Simulation summary

Formula & Space group & Theory & Shear modulus [GPa] & Young's modulus [GPa] \\
\hline
C$_{3}$SiTi$_{2}$V$_{2}$ & P6$_{3}$/mmc, #194 & r²SCAN & 150 & 370 \\
Cu$_{3}$La$_{4}$Pt & Pm, #6 & r²SCAN & 14 & 38 \\
B2 TcTi & - & r²SCAN & 73 & 196 \\
PbSc3Te2 & Immm & r2SCAN+rVV10 & 40 & 99 \\
BiO$_{2}$Zr$_{2}$ & P$\bar{3}$m1, #164 & r2SCAN+rVV10 & 63 & 164 \\
Ag$_{32}$IrSe$_{32}$Sn$_{7}$ & Cm, #8 & r2SCAN+rVV10 & 11 & 30 \\
V3TcB4 & Imm2 & r²SCAN & 234 & 559 \\
Janus SSeSn & - & r2SCAN+rVV10 & 21 & 53 \\
Na3Cu2FeO6 & C2/m & r2SCAN+U & 80 & 197 \\
Ag16In15OsTe24Se8 & P1 & r2SCAN+rVV10 & 13 & 35 \\
Ag$_{6}$Mg$_{3}$Zn & P2$_{1}$/m, #11 & r²SCAN & 24 & 65 \\
AuCdCsS$_{2}$ & Cmme, #67 & r2SCAN+rVV10 & 11 & 28 \\